crystal	symmetry	system	theory	remark	result	observed
LaSc$_{2}$RuO$_{6}$	R3	Sn at the Ru position, 1 in 4	DFT (PBEsol)	-	total magnetic moment per cell 2 Bohr magnetons; largest single-site spin moment (m$_{max}$) 0.403 Bohr magnetons	-
ordered W$_{0.5}$Mo$_{0.5}$N	P6$_{3}$/mmc	-	DFT (PBE)	-	near-Fermi-level density of states (DOS, window half-width ≈ 0.4 eV) 0.383 states/eV per atom	-
ordered Cs$_{0.5}$Rb$_{0.5}$O(100) surface	Imm2	4.2 Å film	DFT (PBE)	doubtful: it includes the strain energy of another functional's geometry	surface energy 0.27 J/m^2	-
ordered Ga$_{0.5}$Al$_{0.5}$As$_{0.75}$Sb$_{0.25}$	Pmm2	-	GFN1-xTB (tight binding)	-	modulus of rigidity (Hill average) 26.13 GPa; Young's modulus (Voigt–Reuss–Hill average) 68.66 GPa; ν$_{H}$ 0.314; empirically estimated Vickers hardness 3.945 GPa; speed of sound (longitudinal, polycrystalline) 4.524 km/s; aggregate shear-wave velocity V$_{S}$ 2.356 km/s	-
MoPt2-type VNi$_{2}$(001) surface	-	11.3 Å film	DFT (PBE)	-	electron work function 4.51 eV	-
Li$_{3}$AgPd$_{2}$H$_{4}$	Amm2	-	DFT (PBE)	doubtful: it relaxed to a cell whose proportions differ from the given one's by over 8%	compression modulus 55 GPa	-
Sc$_{3}$GaBAl$_{3}$N$_{8}$	Pm	-	DFT-LDA	-	computed band gap E$_{g}$ 2.37 eV	-
GeSi5	Imm2	(100) surface, 3.9 Å film, hydrogen-capped	DFT (PBEsol)	-	electron affinity χ 3.05 eV	-
Pt$_{3}$ZnO$_{6}$	Cmmm	-	SevenNet-0 (machine-learned potential)	-	atomic volume 11.7 Å3/atom	-
tetragonal ZrO$_{2}$(100) surface	-	5.4 Å film	PBE0@PBE	-	computed minimum direct band gap 5.261 eV	ZrO2 (tetragonal, P42/nmc): smallest direct gap 5.87 eV (film, nanostructure, 5 nm layers in Al2O3 nanolaminate, Al2O3 absorption subtracted, optical transmission and reflection)
ordered AlP$_{0.75}$As$_{0.25}$	P$\bar{4}$m2	Se at the P position (site 2 of 2), under +1.5% of biaxial strain in the (001) plane, 1 in 12	PBE+D3(BJ)	-	computed max. energy gap near E$_{F}$ 1.390 eV; computed HOMO-LUMO gap 0.000 eV	-
MnO	R$\bar{3}$m	neutral O vacancy, 28-atom cell	DFT (PBEsol)	-	total magnetic moment per cell 0.000 Bohr magnetons; largest single-site spin moment (m$_{max}$) 4.272 Bohr magnetons	-
Hf2TiN3	Immm	-	r2SCAN meta-GGA	doubtful: it includes the strain energy of another functional's geometry	enthalpy of mixing ΔH$_{mix}$ from the Fm$\bar{3}$m end members HfN and TiN 4.218 meV atom⁻¹	-
ordered W$_{0.5}$Mo$_{0.5}$S$_{1.5}$Se$_{0.5}$	P3m1	Ta at the Mo position, 1 in 4	PET-OMat-S (machine-learned potential)	doubtful: it includes the strain energy of another functional's geometry	ΔE$_{sub}$ -0.59 eV	-
Cd$_{3}$HgZn$_{2}$Se$_{6}$	P3m1	neutral Zn vacancy (site 1 of 2), 36-atom cell	DFT (PBE)	-	mean outward relaxation of the nearest neighbours around the defect -0.004 angstrom; maximum change in position of a host atom 0.269 angstrom	-
ordered Sn$_{0.5}$Ge$_{0.5}$	Pmma	-	r2SCAN meta-GGA	-	near-Fermi-level density of states (DOS, window half-width ≈ 0.4 eV) 0.082 states/eV per atom	-
ordered Hg$_{0.5}$Zn$_{0.5}$O(11$\bar{2}$0) surface	P3m1	10.0 Å film	DFT (PBEsol)	-	electron affinity χ 5.47 eV	-
CdI2-type MgI$_{2}$	P$\bar{3}$m1	two-dimensional (2D) nanosheet, 1 layer	PBE+D3(BJ)	-	cleavage energy 0.21 J/m^2	-
ordered In$_{0.5}$Ga$_{0.25}$Al$_{0.25}$As(010) surface	Cm	10.5 Å film	HSE06@PBE	-	electron affinity χ 3.95 eV	-
In2SeS	P-3m1	sheet, 1 layer	PBE+D3(BJ)	doubtful	valence band maximum below the vacuum level 6.09 eV	-
CaHF(110) surface	F$\bar{4}$3m	11.6 Å film	DFT (PBE)	-	valence band maximum below the vacuum level 4.89 eV	-
rh-In$_{2}$O$_{3}$	-	-	rVV10	doubtful: it includes the strain energy of another functional's geometry	E$_{form}$ -1.71 eV atom⁻¹	formation enthalpy -1.9193 eV/atom (α, 298 K)
Ni4GeSi3	Pm	-	revTPSS	-	near-Fermi-level density of states (DOS, window half-width ≈ 0.4 eV) 0.301 states/eV per atom	-
Ba$_{2}$TiNbS$_{6}$	P$\bar{3}$m1	-	MACE-MPA-0 (machine-learned potential)	-	c$_{11}$ 85.67 GPa; c$_{12}$ 36.04 GPa; c$_{13}$ 28.85 GPa; c$_{33}$ 119.2 GPa; c$_{44}$ 0.32 GPa	-
monoclinic AlNbO$_{4}$	-	-	HSE06@PBE	-	computed max. energy gap near E$_{F}$ 5.557 eV; computed HOMO-LUMO gap 5.557 eV	-
Al$_{2}$B$_{3}$N$_{4}$P	Imm2	-	DFT (PBE)	-	lattice parameter a 2.909 angstrom; length of lattice vector b 2.916 angstrom; unit-cell parameter c 21.02 angstrom	-
CaZrCo$_{4}$Si$_{4}$	C2/m	neutral Si vacancy (site 1 of 2), 30-atom cell, from the pure elements	DFT (PBE)	doubtful: it includes the strain energy of another functional's geometry	energy of formation 3.38 eV	-
MgO	-	-	SevenNet-l3i5+D3(BJ) (machine-learned potential)	-	E$_{form}$ -2.84 eV atom⁻¹	formation enthalpy -601.6 kJ/mol, or -3.118 eV/atom
Cu	-	substitutional Ag dopant, 1 in 27	TPSS	doubtful: it includes the strain energy of another functional's geometry	ΔE$_{sub}$ 0.49 eV	-
ordered Cd$_{0.5}$Zn$_{0.5}$Te(010) surface	Cm	4.4 Å film	DFT (PBE)	-	valence band maximum below the vacuum level 5.38 eV	-
ZnSiAsBi	R3m	-	DFT (PBEsol)	-	computed band gap E$_{g}$ 0.00 eV	-
ordered GaP$_{0.4}$As$_{0.6}$(100) surface	Imm2	7.9 Å film	r2SCAN meta-GGA	-	nearest-neighbor distance averaged over all atoms 2.366 angstrom; film thickness measured between the outermost atomic centers 6.532 angstrom; smallest interatomic separation 2.320 angstrom	-